Simulation summary

When the Nb(Hf)-N(O) complex in monoclinic hafnia (space group P2₁/c, no. 14) (charge -1, spin 1/2, on the O site with 4 Hf at a mean 2.20 Å, about C1 symmetry, nucleus: O with 3 Hf at 2.14 to 2.21 Å and 1 Nb at 2.19 Å, 2.19 Å from the atom with the most spin) is calculated with PBEsol on HSE06 geometries, the a_iso(¹⁷O) is 1.39 MHz, the anisotropic ¹⁷O hyperfine coupling constant b (A∥ = a + 2b) is -4.50 MHz, the electric quadrupole interaction constant eQV_zz/h of O-17 is -1.50 MHz and the Voronoi spin population of the atom is 0.042 electrons.
When H₂O* → OH* + H* on ethylbenzene-precovered Mo(110) (1.7 molecules/nm²) (1.75 nm² cell, PhEt: ethylbenzene) is calculated with r2SCAN+rVV10//rev-vdW-DF2 (remark: not checked against measurements; the search may have missed a lower arrangement of the layer), the energy change of the surface reaction, each species adsorbed on its own is -1.52 eV.
When an O atom (neighbours In at 2.10 Å (which has 6 O), In at 2.15 Å (5 O), In at 2.29 Å (5 O), In at 2.42 Å (6 O)) in amorphous InZnO_x (In/Zn = 5/1) (sample 5, generated by quenching, no defect introduced, smeared by 1 eV, energy axis anchored to the peak position measured for ZnO) is calculated with r2SCAN with half a core hole (remark: not checked against measurements; a learned potential made the glass), the O K-edge σ_abs at peak 1 of 4 is 1.27 Mb, the absolute height of the 2nd of 4 peaks in the oxygen K-edge absorption spectrum is 0.77 Mb, the maximum cross-section of the 3rd of 4 peaks in the O K-edge absorption spectrum is 0.64 Mb and the absolute height of the 4th of 4 oxygen K-edge XAS peaks is 0.47 Mb.
We ran r2SCAN+rVV10//rev-vdW-DF2 on the reaction Si3H8* → SiH3SiH2SiH2* + H* on Co/Si-terminated CoSi(100) precovered with 1.9 (Cp) per nm² (1.56 nm² cell) (remark: the same calculation in rev-vdW-DF2 missed its lab check on clean surfaces' barriers; an adsorbate has partly split; the slab's lower magnetic state isn't used) and found that its Ea,rev (from separately adsorbed products) is 0.96 eV.
We ran RPBE-D3//r2SCAN+rVV10 on SiF₄ at the mono-Cl-terminated Si(111) surface, one Cl per topmost Si (undissociated, 0.87 molecules/nm²) (remark: not checked against measurements) and found that its adsorption energy (negative if bound) is -0.15 eV.
When a C atom (in CHO2; bonded to H and 2 O) of the adsorbed product of the step OH* + HCOOH → O2CH* + H2O on La₂O₃(0001) (hexagonal, hydroxylated, 10.0 OH/nm²) (adsorbed at a surface density of 0.83 × 10¹⁴ per cm²) is calculated with HSE06 ΔSCF on r2SCAN+rVV10 geometries (remark: its lab check passed, but had no case like this; one of several forms of this termination; the surface is metastable, as it has a lower form; the product may have lower forms; a little less sure, as it converged slowly), the C 1s BE (vs. E_vac of the adsorbate-free surface, one-point calibration to experiment) is 292.84 eV.
We ran TASK on interstitial C near the interface between nitrided SiO₂ and the (112̄0) face of 4H-SiC (depth 7.3 Å in 4H-SiC (interface 2), coordination 1C+2Si for q = +2, 1C+3Si for q = -2) (remark: one site in one model; the same calculation in HSE06 missed its lab check) and found that its position of the +2/+1 charge transition level relative to the valence-band maximum of 4H-SiC is 0.78 eV, its position of the +1/0 charge transition level relative to the valence-band maximum of 4H-SiC is 1.27 eV, its position of the 0/-1 charge transition level relative to the valence-band maximum of 4H-SiC is 2.25 eV and its position of the -1/-2 charge transition level relative to the valence-band maximum of 4H-SiC is 2.51 eV.
We ran r2SCAN+rVV10 on rescaled r2SCAN geometries on C bound to the O vacancy in IrO₂ (iridium oxide) (space group P4₂/mnm, no. 136) (remark: not checked against measurements) and found that its log₁₀ cv for 50% C trapping at 100 °C (cv in vacancies per host atom) is -61.6, its log₁₀ cv for 50% C trapping at 400 °C (cv in vacancies per host atom) is -34.0 and its log₁₀ cv for 50% C trapping at 800 °C (cv in vacancies per host atom) is -21.2.
We ran PBEsol on a (100) superlattice of rutile TiO2 and ZrO2 (7 and 1 cation planes in turn, stress-free, space group P2, the ideal rutile cell's axes) (remark: not checked against measurements; the rutile cell can't hold a distortion that may lower it; functionals disagree on whether it's polar; the cell is polar, so this may be a frozen ferroelectric's response; undoped rutile TiO2 comes out much too soft) and found that its ionic polarisation (point-charge model, formal valences) is 16.9 μC cm⁻².
We ran r2SCAN on the F(O)-B(Mg) complex in rock-salt magnesium oxide (charge -1, C1 but nearly Cs symmetry, local vibrational mode: the only one, mainly a stretch of O-B) (remark: its lab check passed, but had no case like this) and found that its harmonic vibrational frequency is 1022 cm^-1, its ω_harm (defect B: ¹¹B → ¹⁰B) is 1048 cm^-1 and its ω_harm (¹⁶O→¹⁸O, one O at 1.42 Å from defect B) is 996 cm^-1.
We ran r2SCAN on boundary diffusion of Pd in fcc Ir along the Σ11 (113)[11̄0] symmetric tilt boundary (remark: this method missed its lab check) and found that its Pd–V pair migration energy along [11̄0] (Ir sites) is 1.45 eV and its Pd–V pair migration energy along [332̄] (Ir sites) is 2.50 eV.
When interstitial O near the interface of amorphous HfO2 on amorphous In2O3 (3.0 Å into the amorphous HfO2 from interface 2, bonded to 3 Hf + 1 O at charge 0, bonded to 3 Hf at charge -2) is calculated with TASK (remark: one site in one model; shallow levels aren't counted), the thermodynamically stable charge state with EF at the valence band maximum of amorphous In₂O₃ is 0.00 e and the equilibrium defect charge in the n-type limit, EF = EC of amorphous In₂O₃ is -2 e.
We ran HSE06 ΔSCF on r2SCAN+rVV10 geometries on an F atom (bonded to Si, and to Zr of the surface; F-Si 1.67 Å, F-surface Zr 2.35 Å) of intact adsorbed SiF4 on pristine monoclinic ZrO₂(1̄11) (adsorbed at a surface density of 0.75 × 10¹⁴ per cm²) (remark: not checked against measurements; at best metastable, as a reacted form is lower) and found that its F 1s BE shift (reference: F attached to Si in SiF₄ vapor) is -2.76 eV.
When Pt on Si's site in 3C-SiC (space group F-43m) (3C polytype, charge +1, spin 1/2, about C1 symmetry, nucleus: Si with 4 C at 1.86 to 1.88 Å, 3.12 Å from the atom with the most spin) is calculated with DD-PBE0 on HSE06 geometries, the Voronoi spin population of the atom is 0.017 electrons.
We ran r2SCAN molecular dynamics on the recoil ejection of W from the surface of bare WC(0001), ending in W (kick along the outward normal to the W atom, which has 3 W-C bonds to the surface and is outermost, 0.88 nm² cell at 0 K) (remark: not checked against measurements; the free atom's calculated spin isn't the real one's) and found that its residual outward Ek of escaped W (est., E_recoil = 13.21 eV) is 0.14 eV, its residual outward Ek of escaped W (est., E_recoil = 13.94 eV) is 0.81 eV and its residual outward Ek of escaped W (est., E_recoil = 17.59 eV) is 4.44 eV.
When an F atom (in F5Mo; bonded to Mo; F-Mo 1.85 Å; one of 2 alike) of reacted MoF6 (split into F5MoO (with O from the slab, on Zn) and F (on Zn)) on bare wurtzite ZnO(10-10) (coverage 0.75 per nm²) is calculated with HSE06 ΔSCF on r2SCAN+rVV10 geometries (remark: its lab check passed, but had no case like this; other products may be lower; less sure, as electrons probably drifted into a level that the hole pulls down), the F 1s BE (vs. E_vac of the adsorbate-free surface, one-point calibration to experiment) is 690.59 eV.
We ran binary-encounter-Bethe (BEB) theory on G0W0 levels//ωB97X-D3(BJ) on gaseous Ta(OH)4 (name: tetrahydroxotantalum) (remark: not checked against measurements) and found that its electron-impact ionisation rate coefficient for Maxwellian electrons at kT = 2 eV is 6.4e-16 m³/s, its electron-impact ionisation rate coefficient for Maxwellian electrons at kT = 3 eV is 3.6e-15 m³/s, its electron-impact ionisation rate coefficient for Maxwellian electrons at kT = 5 eV is 2e-14 m³/s and its electron-impact ionisation rate coefficient for Maxwellian electrons at kT = 10 eV is 9.3e-14 m³/s.
When an In atom (bonded to 6 O; 3.74 Å from the defect) at two interstitial H from a split H2 (charge 0; as one H on metal and a hydroxyl; the metals nearest to either H are Zn at 1.6 Å, Zn at 2.4 Å, In at 2.5 Å, Zn at 2.6 Å and In at 2.7 Å) in amorphous In-Zn oxide (In:Zn = 2:1) is calculated with r2SCAN (remark: such values missed their lab check, which had only other elements; a learned potential made the glass), the indium-115 quadrupolar coupling C_Q is 148 MHz and the quadrupolar asymmetry parameter ηQ is 0.86.
When atomic Si adsorbed on Al/Cu-terminated η2-CuAl(001) (axes b < c < a) is calculated with r2SCAN+rVV10//rev-vdW-DF2 (remark: the same calculation in rev-vdW-DF2 missed its lab check), the E_f (vs. SiH₄(g), H₂(g)) is -0.29 eV.
When gaseous SiF3(hmds) (name: (bis(trimethylsilyl)amino)trifluorosilane) is calculated with ωB97M-V without VV10//ωB97X-D3(BJ), the molecular dipole moment is 3.01 D.
When Fe hopping between interstitial positions in MoP (molybdenum phosphide) (space group P6̄m2, no. 187) is calculated with RPBE on r2SCAN geometries, the magnetic moment of the iron atom in the minimum-energy configuration is 0.42 μ_B.
We ran r2SCAN+rVV10 on rescaled r2SCAN geometries on Nᵢ in Ti₅Si₃ (pentatitanium trisilicide) (space group P6₃/mcm, no. 193) (lowest-energy site, N coordinated by 6 Ti, N from NH₃ with H₂ released) (remark: not checked against measurements) and found that its E_sol (no ZPE) is -3.07 eV and its energy of solution corrected for zero-point vibrations using r2SCAN frequencies is -3.51 eV.
When the reaction Ni(tmeda)Cl2* → Ni(CH3N(CH3)CH2CHN(CH3)CH3)Cl2* + H* on Al/Ni-terminated NiAl(110) precovered with 21.9 Ni per nm² (1.64 nm² cell, tmeda: tetramethylethylenediamine) is calculated with harmonic transition-state theory on RPBE//rev-vdW-DF2 (remark: may include the slab's own magnetism; the program warned about an electronic state; an adsorbed state may be short-lived; the barrier may be too low, as DFT didn't follow the whole path; may be too fast, as any rise to the separated fragments isn't counted; may be bound too weakly, as this method favours another spin), the log₁₀ of the forward rate constant kf (s⁻¹) at 200 °C is -1.9, the log₁₀ of the forward rate constant kf (s⁻¹) at 300 °C is 0.7 and the log₁₀ of the forward rate constant kf (s⁻¹) at 400 °C is 2.6.
When a Ge atom (bonded to 1 F at 1.75 Å and 3 Ge at 2.40 to 2.44 Å; bonded to the added F; 1.1 Å into the Ge from the interface) at a Ge dangling bond (backed by three Ge) with added F (charge 0; 0.7 Å into the Ge from the interface) in a stack of (001) germanium with a nitrided GeO₂ dielectric is calculated with PBEsol ΔSCF on HSE06 geometries (remark: atoms' shifts narrowly missed their lab check; one small model of the interface), the Ge 2p XPS chemical shift from the mean binding energy inside the defect-free germanium is 0.48 eV, the initial-state term of the Ge 2p XPS chemical shift, measured from the mean peak position within the Ge layer of the defect-free model is 0.12 eV and the final-state contribution to the Ge 2p core-level shift relative to the mean line inside defect-free Ge is 0.36 eV.
We ran r2SCAN+rVV10//rev-vdW-DF2 on HI(ads) on C₂H₅-precovered Ru(0001) with a C₂H₅ areal density of 5.9 × 10^14 cm⁻² (1.02 nm² surface supercell) (remark: the same calculation in rev-vdW-DF2 missed its lab check on clean surfaces; an adsorbed state may be short-lived; it binds differently on the clean surface) and found that its change in E_ads with respect to the pristine surface (positive = less strongly bound) is 0.60 eV.
We ran rev-vdW-DF2 on the reaction Hf(CH3O)(MeCp)2(NH2)* → Hf(CH3OH)(MeCp)2(NH)* on Hf/N-terminated HfN(100) (remark: this method puts whole depositions too far uphill; a pose with a barely broken bond is lower) and found that its energy change of the surface reaction, each species adsorbed on its own is 2.08 eV.
When cluster of 4 Sn atoms on Pt(111) (most stable structure located, not reacted with the substrate) is calculated with PBEsol (remark: the same calculation in r2SCAN+rVV10 missed its lab check; the program warned about an electronic state), the E_bind per atom, free-atom reference (positive = stable) is 5.17 eV.
We ran transition-state theory on r2SCAN+rVV10 on the reaction F* + H* → HF(g) (recombinative desorption) at facing atoms of two dimer rows (Ge-F and Ge-H) on clean Si(001)-(2×1) apart from the reaction site (surface cell area 2.36 nm²) (remark: this method missed its lab check on barriers; a state with two lone dangling bonds may have a lower, spin-polarized form) and found that its log k (base 10, s⁻¹), 400 °C is -0.2, its log k (base 10, s⁻¹), 600 °C is 3.0, its log k (base 10, s⁻¹), 800 °C is 5.0 and its log k (base 10, s⁻¹), 1000 °C is 6.3.
We ran TASK on r2SCAN geometries on germanium-doped cubic BN (space group F-43m), 1.56% N-site substitution, 1.3×10²¹ cm⁻³ (neutral dopant in a 3m configuration, repeated periodically, cell clamped at the dopant-free r2SCAN lattice, SO coupling ignored) (remark: not checked against measurements; another form is close in energy, and other methods may prefer it) and found that its Ge contribution to the conduction band minimum is 2.1 % and its exchange splitting of the conduction band minimum (minority minus majority spin) is 0.023 eV.
We ran harmonic transition-state theory on r2SCAN+rVV10//rev-vdW-DF2 on the reaction CN* → C* + N* on Sc/Si-terminated ScSi(010) (axes c < a < b) (remark: the same calculation in rev-vdW-DF2 missed its lab check on barriers; a lower minimum than the products' lies just after the saddle) and found that its log10 kb (s⁻¹ per site, unit coverages) at 300 °C is 4.3.
When an Al atom (bonded to 5 O at 1.80 to 1.90 Å; 3.4 Å from the defect's centre; 4.0 Å into the amorphous Al2O3 from the interface) at an O vacancy (charge 0; 1.9 Å into the amorphous Al2O3 from the interface) in a stack of a-Al₂O₃/β-Ga₂O₃(2̄01) is calculated with PBEsol ΔSCF on HSE06 geometries (remark: atoms' shifts narrowly missed their lab check; one small model of the interface; the glass has partly ordered; the frozen core made Al's shifts 12% off in test molecules), the Al 2p BE shift vs. the same atom without the defect is -0.08 eV, the Al 2p chemical shift due to initial-state effects, relative to the same atom in the defect-free system is -0.01 eV and the final-state contribution to the Al 2p core-level shift relative to the same atom without the defect is -0.07 eV.
When a dangling bond on an As atom bonded to one Al, one Ga and one In, near the interface of Al₂O₃ with As-terminated In₀.₅Ga₀.₅As(001) (1.0 Å into the In0.5Ga0.5As from interface 2, the lower As-terminated (001) face of In0.5Ga0.5As against Al2O3, total charge 0, reaction: As-H + NH3 → As-NH2 + H2) is calculated with HSE06 (remark: one path at one site in one model; an end point may not be fully relaxed; the path dips below its end; not checked against measurements), the energy difference between final and initial states, E_f − Ei is 1.41 eV.